DFT results

- structurally distorted (100)-oriented cubic TaN with a bare surface, surface Ta atom (bonded to 4 N, and to C of the adsorbate; 0.7 Å below the adsorbate-free surface's top heavy atom; one of 2 alike) beside reacted CF2 (split into C (on N and Ta) and 2 × F (on Ta)), θ = 0.65 nm⁻²: r2SCAN ΔSCF on r2SCAN+rVV10 geometries (remark: its lab check passed, but had no case like this; the thin slab distorts; the surface is metastable, as it has a lower form; the slab is probably too thin, so it may be 0.4 eV off; its calibration, in a metal, may not carry over; other products may be lower) core-level Ta 4f7/2 binding energy (from the Fermi level, calibrated to one measured line) 23.63 eV
- clean (110) surface of tantalum, surface Ta atom (bonded to 9 Ta, and to N of the adsorbate; 0.1 Å above the adsorbate-free surface's top heavy atom; one of 2 alike) beside adsorbed atomic N, θ = 0.81 nm⁻²: PBEsol ΔSCF on r2SCAN+rVV10 geometries core-level Ta 4f7/2 binding energy (from the Fermi level, calibrated to one measured line) 22.02 eV, core-level Ta 4f7/2 binding-energy shift (relative to the substrate's own line) 0.45 eV